DFT results

r2SCAN+rVV10 gives the reaction Al(C2H5)* + F* + Zn(C2H5)2(g) → Al(C2H5)2* + ZnF(C2H5)(g) at a top Al atom (originally bonded to 3 F and 3 O) on fluorinated α-Al$_2$O$_3$(0001), θ(F) = 10.2 nm⁻² (on a reconstructed surface, cell area 1.37 nm²) (remark: not checked against measurements; a state may be metastable; the starting site has a lower form; the surface has many rebuilt forms, and lower ones may exist) a ΔE of ligand uptake of 1.75 eV.